Calculated properties

According to r2SCAN+U, rhombohedral MnMgCa3O6 [No. 167] (for T = 300 K) has a force from third-order IFCs as % of that from second-order IFCs at classical thermal displacements of 13, a percent of heat-carrying phonon scattering due to four-phonon processes of 7 and a percent of lattice heat conduction due to interband phonon tunneling of 10.

At the r2SCAN level, cubic Sc2ZnSe4 [No. 227] (for T = 600 K) shows a force from third-order IFCs as % of that from second-order IFCs at classical thermal displacements of 28, a percent of heat-carrying phonon scattering due to four-phonon processes of 14 and a percent of lattice heat conduction due to interband phonon tunneling of 9.

At the r2SCAN level, BaGe6N8 [Imm2] (at 300 K) shows a force from third-order IFCs as % of that from second-order IFCs at classical thermal displacements of 14, a percent of heat-carrying phonon scattering due to four-phonon processes of 10 and a percent of lattice heat conduction due to interband phonon tunneling of 3.

At the r2SCAN level, hexagonal Sn2Ca6Ge [No. 189] (for T = 300 K) shows a force from third-order IFCs as % of that from second-order IFCs at classical thermal displacements of 18, a percent of heat-carrying phonon scattering due to four-phonon processes of 7 and a percent of lattice heat conduction due to interband phonon tunneling of 9.

According to r2SCAN, Al2ZnO4 spinel (for T = 300 K) has a force from third-order IFCs as % of that from second-order IFCs at classical thermal displacements of 12, a percent of heat-carrying phonon scattering due to four-phonon processes of 3 and a percent of lattice heat conduction due to interband phonon tunneling of 3.

According to r2SCAN+U, trigonal CoMgCaF6 [No. 163] (for T = 300 K) has a force from third-order IFCs as % of that from second-order IFCs at classical thermal displacements of 21, a percent of heat-carrying phonon scattering due to four-phonon processes of 8 and a percent of lattice heat conduction due to interband phonon tunneling of 10.

At the r2SCAN+U level, CoBO3 [R-3c] (at 600 K) shows a force from third-order IFCs as % of that from second-order IFCs at classical thermal displacements of 17, a percent of heat-carrying phonon scattering due to four-phonon processes of 5 and a percent of lattice heat conduction due to interband phonon tunneling of 2.

At the r2SCAN+rVV10 level, BiGa2AlSe6 [C2/c] (at 300 K) shows a force from third-order IFCs as % of that from second-order IFCs at classical thermal displacements of 18, a percent of heat-carrying phonon scattering due to four-phonon processes of 17 and a percent of lattice heat conduction due to interband phonon tunneling of 9.

According to r2SCAN+U, CrO(OH) [Pmn21] (at 600 K) has a force from third-order IFCs as % of that from second-order IFCs at classical thermal displacements of 21, a percent of heat-carrying phonon scattering due to four-phonon processes of 9 and a percent of lattice heat conduction due to interband phonon tunneling of 1.

According to r2SCAN, A-type Sm2O3 (for T = 600 K) has a force from third-order IFCs as % of that from second-order IFCs at classical thermal displacements of 22, a percent of heat-carrying phonon scattering due to four-phonon processes of 22 and a percent of lattice heat conduction due to interband phonon tunneling of 15.

According to r2SCAN, ZnGeO3 ilmenite (for T = 300 K) has a force from third-order IFCs as % of that from second-order IFCs at classical thermal displacements of 12, a percent of heat-carrying phonon scattering due to four-phonon processes of 11 and a percent of lattice heat conduction due to interband phonon tunneling of 4.

According to r2SCAN+rVV10, hexagonal MoWSe3S [No. 187] (for T = 600 K) has a force from third-order IFCs as % of that from second-order IFCs at classical thermal displacements of 17, a percent of heat-carrying phonon scattering due to four-phonon processes of 5 and a percent of lattice heat conduction due to interband phonon tunneling of 0.00.

According to r2SCAN+rVV10, rhombohedral Mo2CrSe2S4 [No. 160] (for T = 300 K) has a force from third-order IFCs as % of that from second-order IFCs at classical thermal displacements of 12, a percent of heat-carrying phonon scattering due to four-phonon processes of 3 and a percent of lattice heat conduction due to interband phonon tunneling of 0.00.

At the r2SCAN level, rhombohedral CuAgF6 [No. 148] (for T = 600 K) shows a force from third-order IFCs as % of that from second-order IFCs at classical thermal displacements of 29, a percent of heat-carrying phonon scattering due to four-phonon processes of 16 and a percent of lattice heat conduction due to interband phonon tunneling of 10.

At the r2SCAN level, tetragonal ZnMg6CaO8 [No. 123] (for T = 600 K) shows a force from third-order IFCs as % of that from second-order IFCs at classical thermal displacements of 19 and a percent of heat-carrying phonon scattering due to four-phonon processes of 15.

According to r2SCAN, Li3AlSiO5 [Pna21] (at 300 K) has a force from third-order IFCs as % of that from second-order IFCs at classical thermal displacements of 16, a percent of heat-carrying phonon scattering due to four-phonon processes of 4 and a percent of lattice heat conduction due to interband phonon tunneling of 5.

According to r2SCAN, Ge2ON2 [Cmc21] (at 600 K) has a force from third-order IFCs as % of that from second-order IFCs at classical thermal displacements of 19, a percent of heat-carrying phonon scattering due to four-phonon processes of 13 and a percent of lattice heat conduction due to interband phonon tunneling of 2.

According to r2SCAN+U+rVV10, monoclinic CrInCl6 [No. 5] (for T = 600 K) has a force from third-order IFCs as % of that from second-order IFCs at classical thermal displacements of 26, a percent of heat-carrying phonon scattering due to four-phonon processes of 19 and a percent of lattice heat conduction due to interband phonon tunneling of 9.

According to r2SCAN, trigonal Cu3LaS3 [No. 162] (for T = 300 K) has a force from third-order IFCs as % of that from second-order IFCs at classical thermal displacements of 23, a percent of heat-carrying phonon scattering due to four-phonon processes of 28 and a percent of lattice heat conduction due to interband phonon tunneling of 14.

According to r2SCAN, MgB12C2 [C2/c] (at 600 K) has a force from third-order IFCs as % of that from second-order IFCs at classical thermal displacements of 15, a percent of heat-carrying phonon scattering due to four-phonon processes of 5 and a percent of lattice heat conduction due to interband phonon tunneling of 7.

According to r2SCAN+rVV10, molybdenite (MoS2) [No. 194] (for T = 300 K) has a force from third-order IFCs as % of that from second-order IFCs at classical thermal displacements of 11, a percent of heat-carrying phonon scattering due to four-phonon processes of 2 and a percent of lattice heat conduction due to interband phonon tunneling of 0.00.

At the r2SCAN level, tetragonal Hg2GeSiP4 [No. 82] (for T = 300 K) shows a force from third-order IFCs as % of that from second-order IFCs at classical thermal displacements of 18, a percent of heat-carrying phonon scattering due to four-phonon processes of 27 and a percent of lattice heat conduction due to interband phonon tunneling of 2.

According to r2SCAN+U, trigonal PdMnTeO6 [No. 163] (for T = 300 K) has a force from third-order IFCs as % of that from second-order IFCs at classical thermal displacements of 14, a percent of heat-carrying phonon scattering due to four-phonon processes of 4 and a percent of lattice heat conduction due to interband phonon tunneling of 2.

According to r2SCAN, cubic TbN [No. 225] (for T = 300 K) has a force from third-order IFCs as % of that from second-order IFCs at classical thermal displacements of 12, a percent of heat-carrying phonon scattering due to four-phonon processes of 14 and a percent of lattice heat conduction due to interband phonon tunneling of 1.

At the r2SCAN level, α-Mg2SiO4 (for T = 600 K) shows a force from third-order IFCs as % of that from second-order IFCs at classical thermal displacements of 19, a percent of heat-carrying phonon scattering due to four-phonon processes of 8 and a percent of lattice heat conduction due to interband phonon tunneling of 15.

At the r2SCAN level, tetragonal HgCuAgSiSe4 [No. 82] (for T = 300 K) shows a force from third-order IFCs as % of that from second-order IFCs at classical thermal displacements of 23, a percent of heat-carrying phonon scattering due to four-phonon processes of 32 and a percent of lattice heat conduction due to interband phonon tunneling of 17.

According to r2SCAN, monoclinic Cu2Al6O17B4 [No. 8] (for T = 600 K) has a force from third-order IFCs as % of that from second-order IFCs at classical thermal displacements of 17, a percent of heat-carrying phonon scattering due to four-phonon processes of 25 and a percent of lattice heat conduction due to interband phonon tunneling of 55.

According to r2SCAN, orthorhombic PtF4 [No. 43] (for T = 600 K) has a force from third-order IFCs as % of that from second-order IFCs at classical thermal displacements of 24, a percent of heat-carrying phonon scattering due to four-phonon processes of 23 and a percent of lattice heat conduction due to interband phonon tunneling of 16.

At the r2SCAN level, trigonal Ca2SrS3 [No. 164] (for T = 300 K) shows a force from third-order IFCs as % of that from second-order IFCs at classical thermal displacements of 18, a percent of heat-carrying phonon scattering due to four-phonon processes of 11 and a percent of lattice heat conduction due to interband phonon tunneling of 2.

According to r2SCAN, Ba2CaTeO6 [Fm-3m] (at 300 K) has a force from third-order IFCs as % of that from second-order IFCs at classical thermal displacements of 14, a percent of heat-carrying phonon scattering due to four-phonon processes of 31 and a percent of lattice heat conduction due to interband phonon tunneling of 6.

According to r2SCAN, monoclinic Y2OC2N4 [No. 15] (for T = 600 K) has a force from third-order IFCs as % of that from second-order IFCs at classical thermal displacements of 21, a percent of heat-carrying phonon scattering due to four-phonon processes of 12 and a percent of lattice heat conduction due to interband phonon tunneling of 22.

According to r2SCAN, orthorhombic As2O5 (for T = 300 K) has a force from third-order IFCs as % of that from second-order IFCs at classical thermal displacements of 13, a percent of heat-carrying phonon scattering due to four-phonon processes of 19 and a percent of lattice heat conduction due to interband phonon tunneling of 9.